1. SiC (silicon carbide) (F$\bar{4}$3m, #216), primary knock-on carbon atom, bonded to 4 Si, 184-atom cell at 0 K, kicked about 3° off [110], 33° from pointing at a bonded neighbour, on a line that passes 0.2 Å from the C atom 3.1 Å ahead, one trajectory after a recoil of 24.8 eV: r2SCAN molecular dynamics primary knock-on atom (PKA) kinetic energy E$_{k}$ at a simulation time of 2.25 fs 21.97 eV, primary knock-on atom (PKA) kinetic energy E$_{k}$ at a simulation time of 3.39 fs 18.33 eV, primary knock-on atom (PKA) kinetic energy E$_{k}$ at a simulation time of 5.19 fs 12.72 eV, primary knock-on atom (PKA) kinetic energy E$_{k}$ at a simulation time of 7.29 fs 11.90 eV, primary knock-on atom (PKA) kinetic energy E$_{k}$ at a simulation time of 11.31 fs 9.74 eV, primary knock-on atom (PKA) kinetic energy E$_{k}$ at a simulation time of 16.66 fs 5.42 eV
2. ordered Si$_{0.5}$Ge$_{0.5}$ (F$\bar{4}$3m, #216), primary knock-on germanium atom, bonded to 4 Si, 144-atom cell at 0 K, kicked about 3° off [110], 33° from pointing at a bonded neighbour, on a line that passes 0.2 Å from the Ge atom 3.9 Å ahead, one trajectory after a recoil of 27.1 eV: r2SCAN molecular dynamics primary knock-on atom (PKA) kinetic energy E$_{k}$ at a simulation time of 58.26 fs 3.20 eV, primary knock-on atom (PKA) kinetic energy E$_{k}$ at a simulation time of 88.98 fs 1.53 eV, primary knock-on atom (PKA) kinetic energy E$_{k}$ at a simulation time of 132.22 fs 0.64 eV
3. Al$_{2}$O$_{3}$ (alumina), primary knock-on aluminum atom, corundum structure, bonded to 6 O, 190-atom cell at 0 K, kicked along [0.57 0.43 -1 -0.31], 3° from pointing at a bonded neighbour, on a line that passes 0.1 Å from the O atom 1.9 Å ahead, one trajectory after a recoil of 39.1 eV: r2SCAN molecular dynamics primary knock-on atom (PKA) kinetic energy E$_{k}$ at a simulation time of 36.37 fs 1.04 eV, primary knock-on atom (PKA) kinetic energy E$_{k}$ at a simulation time of 53.55 fs 0.10 eV, primary knock-on atom (PKA) kinetic energy E$_{k}$ at a simulation time of 81.15 fs 0.58 eV, primary knock-on atom (PKA) kinetic energy E$_{k}$ at a simulation time of 122.17 fs 0.20 eV, primary knock-on atom (PKA) kinetic energy E$_{k}$ at a simulation time of 181.43 fs 0.26 eV
4. MgO (magnesium oxide) (Fm$\bar{3}$m, #225), primary knock-on magnesium atom, bonded to 6 O, 184-atom cell at 0 K, kicked about 3° off [111], 52° from pointing at a bonded neighbour, on a line that passes 0.2 Å from the O atom 3.6 Å ahead, one trajectory after a recoil of 67.5 eV: r2SCAN molecular dynamics primary knock-on atom (PKA) kinetic energy E$_{k}$ at a simulation time of 34.33 fs 0.09 eV, primary knock-on atom (PKA) kinetic energy E$_{k}$ at a simulation time of 50.86 fs 0.39 eV, primary knock-on atom (PKA) kinetic energy E$_{k}$ at a simulation time of 77.13 fs 1.99 eV, primary knock-on atom (PKA) kinetic energy E$_{k}$ at a simulation time of 114.33 fs 6.16 eV, primary knock-on atom (PKA) kinetic energy E$_{k}$ at a simulation time of 171.17 fs 1.03 eV, primary knock-on atom (PKA) kinetic energy E$_{k}$ at a simulation time of 256.66 fs 0.38 eV
5. Si (Fd-3m), recoiling Si atom, bonded to 4 Si, 144-atom cell at 0 K, kicked along [-1 0.19 0], 47° from pointing at a bonded neighbour, on a line that passes 1.5 Å from the Si atom 4.3 Å ahead, one trajectory after a recoil of 22.6 eV: r2SCAN molecular dynamics primary knock-on atom (PKA) kinetic energy E$_{k}$ at a simulation time of 3.64 fs 21.27 eV, primary knock-on atom (PKA) kinetic energy E$_{k}$ at a simulation time of 5.51 fs 19.80 eV, primary knock-on atom (PKA) kinetic energy E$_{k}$ at a simulation time of 7.46 fs 18.11 eV, primary knock-on atom (PKA) kinetic energy E$_{k}$ at a simulation time of 11.63 fs 15.42 eV, primary knock-on atom (PKA) kinetic energy E$_{k}$ at a simulation time of 17.2 fs 14.42 eV, primary knock-on atom (PKA) kinetic energy E$_{k}$ at a simulation time of 25.25 fs 12.50 eV
6. Ge (germanium) (Fd$\bar{3}$m, #227), primary knock-on germanium atom, bonded to 4 Ge, 144-atom cell at 0 K, kicked about 3° off [110], 37° from pointing at a bonded neighbour, on a line that passes 0.2 Å from the Ge atom 4.0 Å ahead, one trajectory after a recoil of 32.6 eV: r2SCAN molecular dynamics primary knock-on atom (PKA) kinetic energy E$_{k}$ at a simulation time of 666.6 fs 0.11 eV, primary knock-on atom (PKA) kinetic energy E$_{k}$ at a simulation time of 1000.85 fs 0.02 eV, primary knock-on atom (PKA) kinetic energy E$_{k}$ at a simulation time of 1495.85 fs 0.01 eV
7. Si$_{3}$N$_{4}$ (silicon nitride), primary knock-on silicon atom, β-Si3N4 structure, bonded to 4 N, 182-atom cell at 0 K, kicked along [0.23 0.03 -0.26 1], 60° from pointing at a bonded neighbour, on a line that passes 1.2 Å from the N atom 3.4 Å ahead, one trajectory after a recoil of 35.7 eV: r2SCAN molecular dynamics primary knock-on atom (PKA) kinetic energy E$_{k}$ at a simulation time of 38.14 fs 1.26 eV, primary knock-on atom (PKA) kinetic energy E$_{k}$ at a simulation time of 55.08 fs 0.29 eV, primary knock-on atom (PKA) kinetic energy E$_{k}$ at a simulation time of 83.48 fs 0.49 eV, primary knock-on atom (PKA) kinetic energy E$_{k}$ at a simulation time of 124.28 fs 0.70 eV, primary knock-on atom (PKA) kinetic energy E$_{k}$ at a simulation time of 186.68 fs 1.38 eV, primary knock-on atom (PKA) kinetic energy E$_{k}$ at a simulation time of 275.79 fs 0.01 eV
8. C (Fd-3m), recoiling C atom, bonded to 4 C, 184-atom cell at 0 K, kicked about 3° off [100], 52° from pointing at a bonded neighbour, on a line that passes 0.2 Å from the C atom 3.5 Å ahead, one trajectory after a recoil of 32.6 eV: r2SCAN molecular dynamics primary knock-on atom (PKA) kinetic energy E$_{k}$ at a simulation time of 23.96 fs 0.00 eV, primary knock-on atom (PKA) kinetic energy E$_{k}$ at a simulation time of 37.95 fs 0.59 eV, primary knock-on atom (PKA) kinetic energy E$_{k}$ at a simulation time of 53.38 fs 0.58 eV, primary knock-on atom (PKA) kinetic energy E$_{k}$ at a simulation time of 80.5 fs 0.05 eV, primary knock-on atom (PKA) kinetic energy E$_{k}$ at a simulation time of 121.67 fs 0.18 eV
9. AlN (P63mc), recoiling N atom, wurtzite structure, bonded to 4 Al, 192-atom cell at 0 K, kicked about 3° off [10-10], 59° from pointing at a bonded neighbour, on a line that passes 0.5 Å from the Al atom 3.6 Å ahead, one trajectory after a recoil of 15.7 eV: r2SCAN molecular dynamics primary knock-on atom (PKA) kinetic energy E$_{k}$ at a simulation time of 27.25 fs 1.34 eV, primary knock-on atom (PKA) kinetic energy E$_{k}$ at a simulation time of 39.06 fs 0.32 eV, primary knock-on atom (PKA) kinetic energy E$_{k}$ at a simulation time of 58.83 fs 1.50 eV, primary knock-on atom (PKA) kinetic energy E$_{k}$ at a simulation time of 88.91 fs 0.27 eV, primary knock-on atom (PKA) kinetic energy E$_{k}$ at a simulation time of 132.01 fs 0.11 eV, primary knock-on atom (PKA) kinetic energy E$_{k}$ at a simulation time of 196.1 fs 0.02 eV
10. SiO$_{2}$ (silica), primary knock-on oxygen atom, α-quartz structure, bonded to 2 Si, 180-atom cell at 0 K, kicked along [-0.02 0.02 0.01 -1], 43° from pointing at a bonded neighbour, on a line that passes 1.1 Å from the Si atom 1.2 Å ahead, one trajectory after a recoil of 22.6 eV: r2SCAN molecular dynamics primary knock-on atom (PKA) kinetic energy E$_{k}$ at a simulation time of 313.57 fs 0.28 eV
11. HfO2, recoiling O atom, monoclinic baddeleyite structure, axes a < b < c, β = 99°, bonded to 4 Hf, 192-atom cell at 0 K, kicked along [-1 0.34 0.28], 20° from pointing at a bonded neighbour, on a line that passes 0.7 Å from the Hf atom 2.0 Å ahead, one trajectory after a recoil of 29.7 eV: r2SCAN molecular dynamics (remark: the pseudopotentials are a few % off in the closest collision) primary knock-on atom (PKA) kinetic energy E$_{k}$ at a simulation time of 3.01 fs 25.82 eV, primary knock-on atom (PKA) kinetic energy E$_{k}$ at a simulation time of 3.65 fs 23.26 eV, primary knock-on atom (PKA) kinetic energy E$_{k}$ at a simulation time of 5.89 fs 9.68 eV, primary knock-on atom (PKA) kinetic energy E$_{k}$ at a simulation time of 8.82 fs 11.41 eV, primary knock-on atom (PKA) kinetic energy E$_{k}$ at a simulation time of 12.27 fs 15.20 eV, primary knock-on atom (PKA) kinetic energy E$_{k}$ at a simulation time of 18.48 fs 7.55 eV
12. GaAs (F-43m), recoiling As atom, bonded to 4 Ga, 144-atom cell at 0 K, kicked along [-0.2 -1 -0.57], 29° from pointing at a bonded neighbour, on a line that passes 1.2 Å from the Ga atom 2.1 Å ahead, one trajectory after a recoil of 22.6 eV: r2SCAN molecular dynamics primary knock-on atom (PKA) kinetic energy E$_{k}$ at a simulation time of 679.65 fs 0.07 eV, primary knock-on atom (PKA) kinetic energy E$_{k}$ at a simulation time of 1012.28 fs 0.39 eV